Calculated properties

With GGA-PBEsol, we obtain for Co6Ge5SiTi (space group P6mm, no. 183) (-0.75% uniaxial strain along [0001]) a cell volume per atom of 12.3 Å³ per atom.

With GGA-PBE, we obtain for a freestanding sheet of MoTe2 (molybdenum ditelluride) an ionization potential of 4.78 eV.